Substitutional V on the Si site at a perfect screw dislocation in Si [Fd-3m, no. 227] (Burgers vector 1/2⟨110⟩, line along ⟨110⟩, core structure: glide set, reconstructed with a double period, one defect per 15.4 Å of line) was studied in HSE06 on r2SCAN geometries (remark: not checked against measurements), where its equilibrium charge state q at the dislocation core for EF = E_VBM + Eg/2 equals -1 e, its ground-state charge of the defect in bulk material away from the dislocation, EF at the middle of the band gap equals -1 e, its (0/-1) transition level above the bulk valence band maximum for the defect at the dislocation core equals 0.37 eV and its (0/-1) transition level above the bulk valence band maximum for the defect in bulk material equals 0.23 eV.
the surface reaction MoO2F2_ads → MoO2F_ads + F_ads on Mo(110) with 10.7 × 10¹⁴ cm⁻² of preadsorbed F (1.12 nm² cell) was studied in optB88-vdW//rev-vdW-DF2 (remark: the same calculation in rev-vdW-DF2 missed its lab check on clean surfaces' barriers; the layer rearranges into a higher form than its reference, and a lower one may exist; the layer has a lower arrangement that the search missed; the saddle has no imaginary mode on a rigid slab; an earlier saddle may be higher), where its activation energy from the adsorbed reactant equals 0.13 eV.
H_i defect in amorphous Ga-Zn oxide, cation ratio Ga:Zn = 5:1 (174-atom sample no. 6) was studied in HISS + transition-state theory with r2SCAN prefactors (remark: a learned potential made the glass; the activation energy is too high, to judge by measurements), where its lg(D0 / cm² s⁻¹), charge state +1, Arrhenius fit over 100–400 °C equals -0.7.
Within rev-vdW-DF2, the reaction Ni(CH2CHCH2)2* → Ni(CH2CHCH2)* + CH2CHCH2* on Ni-terminated δ-Ni2Si(100) (axes b < a < c) precovered with 7.6 H per nm² (1.05 nm² cell) (remark: this method missed its lab check on clean surfaces' barriers) is found to have an activation energy from the adsorbed reactant of 0.04 eV and an apparent activation barrier, referenced to the gas-phase reactant of -2.33 eV.
Within r2SCAN ΔSCF on r2SCAN+rVV10 geometries, an O atom (in C4H10AlO; bonded to C and Al, and to Pt of the surface) of the adsorbed product of the step AlMe2(OiPr) → AlMe(OiPr)* + Me* on bare Pt(111) surface (coverage 0.94 per nm²) (remark: its lab check passed, but had no case like this; the program warned about the relaxation's electronic state; the product may have lower forms) is found to have an O 1s core-level binding energy relative to EF (calibrated against one experimental peak) of 530.51 eV.
An O atom (bonded to 4 Zn; 3.38 Å from the defect) at interstitial H (charge -1; as H on metal; nearest metals Zn at 1.6 Å, Zn at 1.7 Å, Zn at 2.9 Å, Zn at 3.2 Å and Zn at 3.2 Å) in amorphous In-Zn oxide (In:Zn = 1:5) was studied in LAK on r2SCAN geometries (remark: such values missed their lab check; a learned potential made the glass; usually not the lowest form at this charge; includes a lasting rearrangement of the glass), where its ¹⁷O NMR quadrupolar coupling parameter C_Q equals 1.35 MHz.
the transition state for B diffusion into Cu(100) (1.7 B atoms/nm², between its most stable site on the surface and that up to 2.15 Å deep) was studied in rev-vdW-DF2, where its vibrational wavenumber of B in the frozen host (lower of two modes normal to the path) equals 491 cm-1 and its ν⊥(B) (higher of two modes perpendicular to the path, fixed host) equals 602 cm-1.
Within r2SCAN ΔSCF on r2SCAN+rVV10 geometries, a surface Al atom (bonded to 5 O, and to S of the adsorbate; level with the adsorbate-free surface's top heavy atom) beside reacted H2S (split into SH (on Al) and H (on O)) on bare α-Al2O3(1-102) (coverage 0.82 per nm²) (remark: its lab check passed, but had no case like this; other products may be lower) is found to have an EB(Al 2p3/2) − EB(substrate Al 2p3/2) of -0.18 eV, an Al 2p3/2 XPS shift due to initial-state effects, measured from the substrate's own peak of -0.20 eV and an Al 2p3/2 core-level shift from the substrate line (final-state part only) of 0.02 eV.
The complex formed by an O interstitial defect and S on a lattice site (O_{i}–S_{Ge}) in Ge (at the measured lattice, charge +1, spin 1/2, about C1 symmetry, nucleus: Ge with 4 Ge at 2.44 to 2.45 Å, 6.11 Å from the atom with the most spin) was studied in DD-PBE0 on HSE06 geometries (remark: the isotropic part lacks core polarization), where its a_iso(⁷³Ge) equals -17.2 MHz and its b(⁷³Ge) (hyperfine tensor with A∥ = a + 2b) equals -0.85 MHz.
initially bare Au(100), after adsorbing 11.9 S per nm² (1.34 nm² cell) was studied in r2SCAN+rVV10 (remark: a rebuilt layer, which a real surface needn't reach), where its average Bader charge before modification on lifted surface Au bonded to 2 added S equals -0.02 e, its mean q_Bader(Au) after modification, lifted surface Au bonded to 2 added S atoms equals 0.19 e, its average length of the intact Au–Au back bonds before surface modification, for a lifted surface Au that binds 2 added S equals 2.896 Å and its average length of the intact Au–Au back bonds after surface modification, for a lifted surface Au bonded to 2 added S equals 3.103 Å.
Nb diffusion via vacancies in titanium silicide (Ti5Si3) [P6_3/mcm, no. 193] (on Ti's site, paired with a vacancy of Ti) was studied in optB86b-vdW on r2SCAN geometries (remark: not checked against measurements; activation energies built on it missed their lab check), where its energy barrier for migration parallel to [001] equals 3.02 eV, its upper limit on the migration energy for diffusion in all three dimensions equals 3.56 eV and its maximum saddle-point energy of the dopant-moving jumps, with the lowest dopant–vacancy pair as zero equals 1.89 eV.
the reaction Ni(CH2CHCH2)(Cp)* → Ni(CH2CHCH2)* + (Cp)* on Ni/Si-terminated NiSi(111) precovered with 1.9 (Cp) per nm² (1.54 nm² cell) was studied in harmonic transition-state theory on rev-vdW-DF2 (remark: this method missed its lab check on clean surfaces' barriers; a lower path may have been missed; may be too fast, as any rise to the separated fragments isn't counted), where its log₁₀ of the forward rate constant kf (s⁻¹) at 200 °C equals 6.2, its log₁₀ of the forward rate constant kf (s⁻¹) at 300 °C equals 7.6, its log₁₀ of the forward rate constant kf (s⁻¹) at 400 °C equals 8.7 and its log10 of the reactive uptake coefficient at 300 °C, excluding site blocking by the layer equals 0.0.